With r2SCAN-D4//ωB97X-D3(BJ), we obtain for the gas-phase dissociative ionization e⁻ + HfHF → HfH⁺ + F + 2 e⁻ (remark: not checked against measurements) a 0 K thermochemical threshold energy of 13.69 eV.
Calculations on the gas-phase dissociative electron attachment e⁻ + CuH(hfac) → Cu(hfac) + H⁻ (hfac: hexafluoroacetylacetonato) with B2GP-PLYP-D3(BJ)//ωB97X-D3(BJ) (remark: not checked against measurements) yield a 0 K thermochemical threshold energy of 0.53 eV.